crystal, case, theory, remark, result
monolayer BiOBr on Td-WTe2, -, r2SCAN+rVV10, -, rigid work of separation 0.218 J/m²; interface distance d 3.439 Å; WF of the contact 4.441 eV; sheet-induced vacuum level shift 0.201 eV
interfacial Ge_Si in the rough model of SiO2 on Si(001), 1.69×10¹⁴ per cm², r2SCAN, an idealized interface; this method failed its lab check, interface segregation energy E_seg with respect to bulk Si -0.07 eV; dopant-induced potential step at the SiO2/Si interface (positive when SiO2 bands rise relative to Si) -0.01 eV